First-principles data

According to PBEsol ΔSCF on r2SCAN+rVV10 geometries, a surface Hf atom (bonded to 3 F and 4 O; 2.7 Å below the surface's top heavy atom; one of 3 alike) of HfO2(-111) (monoclinic, fluorinated, F coverage 18.3 nm⁻²) (remark: its lab check passed, but had no case like this; the surface is metastable, as it has a lower form; less sure for a transition metal in a compound) has a core-level Hf 4f7/2 binding-energy shift (relative to the substrate's own line) of 0.76 eV.